Computed values

Within harmonic transition-state theory on RPBE//rev-vdW-DF2, the reaction HCOOH* → CHOH* + O* on Rh(211) precovered with 9.4 CO per nm² (1.07 nm² cell) (remark: the barrier may be too high, as the path starts above the reactants' lowest state) is found to have a common logarithm of the rate constant of the back reaction in s⁻¹ per site, at 300 °C and unit coverages of 2.5 and a decadic logarithm of the reactive sticking coefficient at 300 °C in the absence of blocking by the layer of -32.2. Within harmonic transition-state theory on RPBE//rev-vdW-DF2, AlH(CH3)2(ads) → AlH(CH3)(ads) + CH3(ads) on CoAl(110) (Al/Co termination, Al precoverage 14.3 nm⁻²) (lateral cell area: 0.91 nm²) is found to have a common logarithm of the rate constant of the back reaction in s⁻¹ per site, at 300 °C and unit coverages of 5.8 and a log10 γ at 300 °C, γ = reaction probability per gas-surface collision of 0.0. the reaction Ru(Cp)* → Ru(cyclo[CCHCHCHCH])* + H* on Ru(10-11) was studied in harmonic transition-state theory on optB88-vdW//rev-vdW-DF2 (remark: the same calculation in rev-vdW-DF2 missed its lab check on barriers; an adsorbate's ring lies on the surface, and has nearly left its metal), where its common logarithm of the rate constant of the back reaction in s⁻¹ per site, at 300 °C and unit coverages equals 4.4. Within harmonic transition-state theory on r2SCAN+rVV10//rev-vdW-DF2, the bimolecular surface step from Al(N(CH3)2)3* + Ti(CH3)Cl3* to Al(N(CH3)2)3Cl* + Ti(CH3)Cl2* on Al3Ti(110) terminated by Al atoms (remark: the same calculation in rev-vdW-DF2 missed its lab check on barriers; may include the slab's own magnetism) is found to have a common logarithm of the rate constant of the back reaction in s⁻¹ per site, at 300 °C and unit coverages of 5.5.